Calculated properties

KLiAgAsSe<sub>2</sub>S<sub>2</sub> (C2); r²SCAN+rVV10; modulus of elasticity in shear 14 GPa; E 36 GPa